V4SiSe8 (No. 216) / DFT (r2SCAN) / logarithmic derivative of the magnetic moment with respect to volume 0.88 / bulk modulus B 56.3 GPa
NiPtCuAl (No. 216) / DFT (r2SCAN) / logarithmic derivative of the magnetic moment with respect to volume 10.2 / bulk modulus B 196 GPa